Simulation summary

Crystal  Space group  System  Method  Remark  Result
a bilayer of α-In2Se3 (fourfold side up) on α-In2Se3 (fourfold side down) in AbBcA AbCcA stacking  -  sites lettered from the bottom, anions in capitals  r2SCAN+rVV10  not checked against measurements  energy relative to AbBcA BcAaB stacking 101.42 meV per unit cell; interlayer distance between facing atomic planes 3.886 angstrom
Cu_2 cluster on NH<sub>2</sub>/H-terminated Si(100)-(2×1) (one NH<sub>2</sub> and one H per dimer, all NH<sub>2</sub> on the same side of the dimer row)  -  -  r2SCAN+rVV10  this method missed its lab check; reactions weren't searched for, so a lower one may exist  energy of the surface-bond-breaking configuration relative to the lowest-energy intact configuration -0.81 eV
an O vacancy with added N near the interface of amorphous Al2O3 on amorphous InGaZnO4  -  1.6 Å into the amorphous InGaZnO4 from interface 2  HISS  one site in one model; a metastable level in HSE06; the same calculation in HSE06 missed its lab check  (+1/0) charge transition level above the a-InGaZnO<sub>4</sub> VBM 1.94 eV; (0/-1) charge transition level above the a-InGaZnO<sub>4</sub> VBM 2.28 eV
4H-SiC  -  complex of substitutional Al on the Si site and the C self-interstitial, 4H polytype, charge 0, spin 1/2, on the quasi-cubic site of Si, about Cs symmetry, nucleus: C with 1 C at 1.28 Å, 2 Si at 1.80 to 1.98 Å and 1 Al at 2.17 Å, part of the defect and with the most spin, mean of 2 alike  HSE06  -  carbon-13 contact hyperfine coupling 89.6 MHz; ¹³C anisotropic hyperfine parameter b (A∥ = a + 2b) 28.7 MHz; spin density integrated over the atom's Voronoi cell 0.290 electrons; PAW-sphere s spin population of the atom 0.017 electrons; atomic p spin population ρ<sub>p</sub> (PAW sphere) 0.143 electrons
β-Si<sub>3</sub>N<sub>4</sub>(0001) surface terminated with 6.0 OH nm⁻² and 6.0 NH nm⁻²  -  reaction OH* + AcOH → OAc* + H2O (AcOH = acetic acid), simulation cell cross-section 1.50 nm²  HSE06-D3(BJ)//r2SCAN+rVV10  r2SCAN+rVV10 missed its lab check on barriers; the slab has a lower form  transition-state energy relative to the adsorbed state 1.85 eV; TS energy relative to separated reactants 1.07 eV
dissociation of an isolated BHFCl molecule into BHCl and F⁻ upon capture of a free electron  -  -  ωB97M-V//ωB97X-D3(BJ)  not checked against measurements  0 K thermochemical threshold energy 3.94 eV
SiO2 on the polar faces of GaN  -  O atom (bonded to 2 Si at 1.64 to 1.65 Å with an angle of 142°; 6.2 Å into the amorphous SiO2 from the interface at the Ga face (0001) of GaN) in a stack  r2SCAN ΔSCF on HSE06 geometries  atoms' shifts narrowly missed their lab check; one small model of the interface  O 1s CLS vs. mean BE inside a-SiO<sub>2</sub> 0.16 eV
gaseous cyclo[CHCHCHCHCHCHCHCH]  -  10 Pa in 100 Pa of N2  unimolecular rate theory on PBE0-D3(BJ)  the same calculation in ωB97M-V missed its lab check on main-group rates; faster routes may be missing  log10 of the upper limit to the total single-step unimolecular decomposition rate in s⁻¹ at 100 °C -35.8; log10 of the upper limit to the total single-step unimolecular decomposition rate in s⁻¹ at 200 °C -24.5; log10 of the upper limit to the total single-step unimolecular decomposition rate in s⁻¹ at 300 °C -17.2; log10 of the upper limit to the total single-step unimolecular decomposition rate in s⁻¹ at 400 °C -12.0; temperature for an upper-limit total one-step unimolecular decomposition rate of 0.01 s⁻¹ 735 °C
cristobalite-like GeSe<sub>2</sub>  #122  substitutional Ti on the Ge site, under the most favourable growth conditions for the dopant, Δμ_Ti = -3.93 eV and Δμ_Ge = -0.9 eV relative to the elemental phases  r2SCAN+rVV10 with HSE06 band edges  not checked against measurements  E<sub>form</sub> at the VBM (q = +2) 1.79 eV; E<sub>form</sub> at the VBM (q = 0) 1.03 eV; E<sub>form</sub> at the VBM (q = -1) 2.70 eV; E<sub>form</sub> at the VBM (q = -2) 4.58 eV; defect formation energy E^f for a mid-gap Fermi level 1.03 eV
reaction Al(N(CH3)2)(Cp)* → Al(Cp)* + N(CH3)2* on Al-terminated RuAl(100)  -  -  harmonic transition-state theory on r2SCAN+rVV10//rev-vdW-DF2  the same calculation in rev-vdW-DF2 missed its lab check on barriers  log10 of the forward rate constant in s⁻¹ at 200 °C 0.7; log10 of the forward rate constant in s⁻¹ at 300 °C 3.2; log10 of the forward rate constant in s⁻¹ at 400 °C 4.9; log10 of the backward rate constant in site⁻¹ s⁻¹ at 300 °C and unit coverages 11.8
wurtzite Al0.67Sc0.33N with Ca on 8.33% of the cation sites and Hf on 8.33% of the cation sites  -  stress-free, one quasi-random Al24Sc16Hf4Ca4N48 cell, single domain  HSE06  the same calculation in r2SCAN+rVV10 missed its lab check; uncertain, as one strain is very soft  piezoelectric charge coefficient (d31) -19.2 pm/V; piezoelectric charge coefficient (d15) -1.9 pm/V
BO on the Si-terminated (111) surface of C54-phase TiSi<sub>2</sub>  -  -  rev-vdW-DF2  -  q<sub>Bader</sub>(ads) -0.58 e; work function shift on adsorption at 1 adsorbate per 1.36 nm² 0.60 eV; harmonic ν<sub>max</sub> of the adsorbate 1706 cm^-1
additional Ga atom in organosilicate glass (SiCOH) with a 25% fraction of CH<sub>2</sub> bridging groups  -  charge state q = +2, electron chemical potential at midgap, average over the cells' most stable sites  PBEsol on r2SCAN geometries  not checked against measurements; the glass is a bond-switching model  solution energy referenced to bulk Ga 5.11 eV; solution energy referenced to the isolated Ga atom 2.04 eV
substitutional P on one Si site 4.5 Å below the Si-terminated IrSi(011) surface  -  axis convention b < a < c  RPBE on rescaled rev-vdW-DF2 geometries  the same calculation in rev-vdW-DF2 missed its lab check on pure metals  E<sub>form</sub>(P_Si) with respect to PH<sub>3</sub>(g) − 3/2 H<sub>2</sub>(g) and solid Si 0.49 eV
CH<sub>3</sub>C(C)CH<sub>3</sub>/β-Mo<sub>2</sub>N(001) (mixed Mo/N termination)  -  -  rev-vdW-DF2  -  nearest surface Mo distance from adsorbate C 2.19 angstrom; largest C-C bond length inside the adsorbate 1.52 angstrom
pseudomorphic Fe on TiN(111), with a full layer of O in the places of the next N  -  -  r2SCAN+rVV10  this method missed its lab check on wetting; an idealized termination  wetting energy per atom for monolayer 1 (relative to unstrained bulk metal, negative if wetting is favorable) 1.62 eV; layer 2 addition energy per atom, relative to the equilibrium bulk metal 0.01 eV; layer 3 addition energy per atom, relative to the equilibrium bulk metal 0.57 eV; Δγ for the first monolayer, bulk-metal reference 3.36 J m-2; binding energy per atom of the first monolayer relative to free atoms (positive = bound) 3.26 eV
Nb<sub>3</sub>B<sub>3</sub>C  #63  geometry optimized at the r²SCAN level, axis convention c < a < b  r²SCAN  -  a-axis ρ₀λ figure of merit in the constant-mean-free-path approximation 12.5 ×10⁻¹⁶ Ω m²; product of bulk resistivity and electron mean free path for current along b, with constant mean free path 38.9 ×10⁻¹⁶ Ω m²; (ρ₀λ)_c, constant mean free path 13.5 ×10⁻¹⁶ Ω m²; ρ<sub>0λ</sub> from the directionally averaged conductivity in the constant-mean-free-path approximation 16.7 ×10⁻¹⁶ Ω m²
a-InGaZnO (In:Ga:Zn = 2:1:1)  -  O atom (bonded to 3 In; 3.09 Å from the defect) at interstitial H (charge -1; as a hydroxyl; nearest metals In at 2.8 Å, In at 2.8 Å, In at 2.9 Å, In at 3.0 Å and In at 3.1 Å)  r²SCAN  such values missed their lab check; a learned potential made the glass; it may ionize in a larger cell; metals trap two of the electrons, and in HSE06 such forms are almost never as stable as charge +1; includes a lasting rearrangement of the glass  ¹⁷O quadrupolar coupling constant C_Q 3.98 MHz; quadrupole asymmetry parameter η 0.36
aqueous conversion of [Sr(H3SiO4)(H2O)6]⁺ (distorted dodecahedral, singlet, ligand bound by 1 O and 1 OH, protonated at O ×2 and coordinated O) to [Sr(H3SiO4)(H2O)7]⁺ (dodecahedral, singlet, ligand bound by 1 O, protonated at O ×3)  -  balanced by liquid water; ligand, in any protonation state: silicate  ωB97M-V/SMD//B3LYP-D4 with no outer waters  not checked against measurements  standard free energy change ΔG° at 25 °C 4.6 kJ/mol
gas-phase oxidative addition of CH<sub>3</sub>CH<sub>2</sub>I to Ni(CO)<sub>3</sub> to form Ni(C<sub>2</sub>H<sub>5</sub>)I(CO)<sub>3</sub>  -  -  r2SCAN-D4//ωB97X-D3(BJ)  the same calculation in ωB97M-V missed its lab check on activation energies; backside and radical paths weren't searched  enthalpic barrier at 298 K from infinitely separated reactants along the singlet reaction path 67.7 kJ/mol
hexagonal GaN  -  complex of substitutional Fe on the Ga site and the N self-interstitial, Cs geometry, charge q = -1  PBEsol at r2SCAN's lattice  -  length of the defect's N-N bond 1.401 angstrom
amorphous In-Zn-O with In:Zn = 1:5  -  O atom (bonded to 4 Zn at 1.91 to 1.98 Å), no defects, quench #2  HSE06 on r2SCAN geometries  such values missed their lab check; a learned potential made the glass; the sign means little, as η is near 1  ¹⁷O quadrupolar coupling constant C_Q -1.86 MHz
gaseous GaMe(NMe3)  -  name: methyl(trimethylamine)gallium  ωB97M-V//ωB97X-D3(BJ)  -  lowest-energy spin multiplicity 1
gaseous (3-dimethylaminopropyl)dimethylindium (InMe2(dmp))  -  C atom (bonded to 3 H and In; one of 2 alike), free molecule  r2SCAN ΔSCF on r2SCAN+rVV10 geometries  its lab check passed, but lacked some of these elements  vacuum-referenced C 1s core-level binding energy calibrated against one experimental peak 288.73 eV; C 1s binding energy shift relative to C bonded to 4 H in gas-phase CH<sub>4</sub> -2.11 eV; initial-state term of ΔE<sub>B</sub>(C 1s) relative to C attached to 4 H in CH<sub>4</sub> gas -0.65 eV; core-hole screening part of the C 1s CLS relative to C coordinated to 4 H in an isolated CH<sub>4</sub> molecule -1.46 eV